orthorhombic HfZr₂N [Cmc2₁] was studied in the bands' velocities (r²SCAN, with PBEsol's spin-orbit correction), where its r2SCAN plasma frequency equals 2.46 eV. ZnIn2SnP4 [I-42m] was studied in full matrix elements in PBEsol, on HSE06's bands, where its mobility of holes computed using the full matrix elements equals 250 cm²/(V s). Within Boltzmann equation in the hybrid HSE06+D3, rhombohedral AlS [R3m] (temperature: 300) (remark: relaxed again to a volume 8% smaller than its try's) is found to have a HSE06-BTE ⟨κl⟩ at room temperature of 39.07 W/(m K), a HSE06 Boltzmann-transport lattice thermal conductivity κl along the poorest-conducting direction at room temperature of 4.29 W/(m K), a ratio of maximum to minimum directional lattice thermal conductivity at room temperature from the Boltzmann transport equation with HSE06 of 13.15, a mean frequency-normalised phonon linewidth at room temperature from HSE06 Boltzmann transport of 0.55 % and a proportion of lattice thermal conductivity due to interband phonon tunnelling at room temperature (Boltzmann transport, HSE06) of 0.11 %. Within r²SCAN+U, monoclinic NiTeO₄ [P2/c] is found to have a frequency of the softest optical mode at the Brillouin-zone center of 161 cm⁻¹. Within r²SCAN+U, columbite CoNb₂O₆ (remark: the magnetic order is undecided) is found to have a maximum local moment m_max of 2.61 Bohr magnetons, a saturation magnetisation μ_0M_s of 0.34 T and a min(E_non-FM) − EFM of 0.0 meV per magnetic atom. tetragonal LaInO [P4/nmm] was studied in r²SCAN+rVV10, where its ΔEf equals -2.30 eV per atom. Within Boltzmann equation in PET-OMat, on a structure that the potential relaxed and DFT didn't, monoclinic FeNbO₄ [C2/m] (temperature: 300, grain: 50) is found to have a mean relative phonon linewidth at room temperature (BTE, machine-learning potential) of 2.28 %, a MLIP-BTE fraction of phonon thermal conductivity arising from intermode tunneling at room temperature of 5.78 %, a relative contribution of four-phonon processes to the scattering of heat-carrying modes at room temperature, from the Boltzmann transport equation with a machine-learned potential of 5.4 % and a mean free path above which phonons carry half of the heat at room temperature (Boltzmann transport, machine-learned potential) of 35.4 nm. Within r²SCAN+rVV10, monoclinic Nb₃Te₄Se₂ [C2/m] is found to have a magnetic moment of 0.00 μB per atom. orthorhombic CuC₂N₃ [Cmcm] was studied in r²SCAN with independent particles and HSE06's gap, where its V-number equals 15.5, its polarization anisotropy of the absorption onset equals 0.04 eV, its ion-clamped dielectric constant within the independent-particle approximation (IPA) equals 4.07, its photovoltaic efficiency limit for an absorber thickness of 500 nm equals 0.2 % and its optical absorption coefficient α at 589 nm equals 0.00 per μm. Within r²SCAN's bands fitted to HSE06's (with spin-orbit coupling), orthorhombic CuSbS [Pnma] (temperature: 300, bands: hse06, doping: 19) is found to have a HSE06+SOC band gap of the bands used (negative for band overlap) of 0.66 eV. orthorhombic LaHfRh [Pnma] was studied in r²SCAN+rVV10, where its shear modulus equals 21 GPa and its elastic modulus (E) equals 57 GPa. Within DFT-r2SCAN, MgCd2Se3 [Imm2] is found to have an ion-clamped dielectric constant (r²SCAN) of 5.54.